Calculated properties

Compound  Symmetry  Theory  Result
(NH4)2ZnF4  P21/c  r²SCAN with spin–orbit coupling  valence spin splitting 0.00 meV; valence spin splitting coefficient α 0.00 eV Å; conduction spin splitting 0.00 meV; conduction spin splitting coefficient α 0.00 eV Å
NaIrPbH6  F-43m  r²SCAN with spin–orbit coupling  valence spin splitting 76 meV; conduction spin splitting 36 meV; conduction spin splitting coefficient α 0.50 eV Å
NaTl(SeO4)2  C2/m  r²SCAN with spin–orbit coupling  valence spin splitting 0.00 meV; valence spin splitting coefficient α 0.00 eV Å; conduction spin splitting 0.00 meV; conduction spin splitting coefficient α 0.00 eV Å
C2H6Ag2N12  C2/c  r²SCAN with spin–orbit coupling  valence spin splitting 0.00 meV; valence spin splitting coefficient α 0.00 eV Å; conduction spin splitting 0.00 meV; conduction spin splitting coefficient α 0.00 eV Å
Rb2PdCl2F4  I4/mmm  r²SCAN with spin–orbit coupling  valence spin splitting 0.00 meV; valence spin splitting coefficient α 0.00 eV Å; conduction spin splitting 0.00 meV; conduction spin splitting coefficient α 0.00 eV Å
Cs5InBr6  C2/m  r²SCAN with spin–orbit coupling  valence spin splitting 0.00 meV; valence spin splitting coefficient α 0.00 eV Å; conduction spin splitting 0.00 meV; conduction spin splitting coefficient α 0.00 eV Å
AlH2P3O10  P21/c  r²SCAN with spin–orbit coupling  valence spin splitting 0.00 meV; valence spin splitting coefficient α 0.00 eV Å; conduction spin splitting 0.00 meV; conduction spin splitting coefficient α 0.00 eV Å
CsScP2Se7  C2  r²SCAN with spin–orbit coupling  valence spin splitting 24 meV; valence spin splitting coefficient α 0.20 eV Å; conduction spin splitting 8 meV; conduction spin splitting coefficient α 0.29 eV Å
K2HfTiO5  Cmc21  r²SCAN with spin–orbit coupling  valence spin splitting 1 meV; conduction spin splitting 5 meV
CrZr6I12  R-3  r²SCAN with spin–orbit coupling  valence spin splitting 0.00 meV; valence spin splitting coefficient α 0.00 eV Å; conduction spin splitting 0.00 meV; conduction spin splitting coefficient α 0.00 eV Å
NaMgSbCl6  P-31c  r²SCAN with spin–orbit coupling  valence spin splitting 0.00 meV; valence spin splitting coefficient α 0.00 eV Å; conduction spin splitting 0.00 meV; conduction spin splitting coefficient α 0.00 eV Å
KAlH2  Cmcm  r²SCAN with spin–orbit coupling  valence spin splitting 0.00 meV; valence spin splitting coefficient α 0.00 eV Å; conduction spin splitting 0.00 meV; conduction spin splitting coefficient α 0.00 eV Å
hexagonal elpasolite Cs2NaAlF6  -  r²SCAN with spin–orbit coupling  valence spin splitting 0.00 meV; valence spin splitting coefficient α 0.00 eV Å; conduction spin splitting 0.00 meV; conduction spin splitting coefficient α 0.00 eV Å
K4AsBr  I41/amd  r²SCAN with spin–orbit coupling  valence spin splitting 0.00 meV; valence spin splitting coefficient α 0.00 eV Å; conduction spin splitting 0.00 meV; conduction spin splitting coefficient α 0.00 eV Å
ordered Ac2Se0.5S2.5  Immm  r²SCAN with spin–orbit coupling  valence spin splitting 0.00 meV; valence spin splitting coefficient α 0.00 eV Å; conduction spin splitting 0.00 meV; conduction spin splitting coefficient α 0.00 eV Å
RbScIn2Cl6  R-3  r²SCAN with spin–orbit coupling  valence spin splitting 0.00 meV; valence spin splitting coefficient α 0.00 eV Å; conduction spin splitting 0.00 meV; conduction spin splitting coefficient α 0.00 eV Å
Cs2SnBr2Cl2  I4/mmm  r²SCAN with spin–orbit coupling  valence spin splitting 0.00 meV; valence spin splitting coefficient α 0.00 eV Å; conduction spin splitting 0.00 meV; conduction spin splitting coefficient α 0.00 eV Å
ordered LaOI0.5Cl0.5  P4mm  r²SCAN with spin–orbit coupling  valence spin splitting 0.00 meV; conduction spin splitting 0.00 meV
La2MgS4  Pnma  r²SCAN with spin–orbit coupling  valence spin splitting 0.00 meV; valence spin splitting coefficient α 0.00 eV Å; conduction spin splitting 0.00 meV; conduction spin splitting coefficient α 0.00 eV Å
In2S3  P61  r²SCAN with spin–orbit coupling  valence spin splitting 7 meV; valence spin splitting coefficient α 0.08 eV Å; conduction spin splitting 0.00 meV
CaTiO3  R-3c  r²SCAN with spin–orbit coupling  valence spin splitting 0.00 meV; valence spin splitting coefficient α 0.00 eV Å; conduction spin splitting 0.00 meV; conduction spin splitting coefficient α 0.00 eV Å
GaSiF5  Immm  r²SCAN with spin–orbit coupling  valence spin splitting 0.00 meV; valence spin splitting coefficient α 0.00 eV Å; conduction spin splitting 0.00 meV; conduction spin splitting coefficient α 0.00 eV Å
CsKHgO2  I4mm  r²SCAN with spin–orbit coupling  valence spin splitting 0.00 meV; conduction spin splitting 39 meV
Lu6Ge4O17  P2/c  r²SCAN with spin–orbit coupling  valence spin splitting 0.00 meV; valence spin splitting coefficient α 0.00 eV Å; conduction spin splitting 0.00 meV; conduction spin splitting coefficient α 0.00 eV Å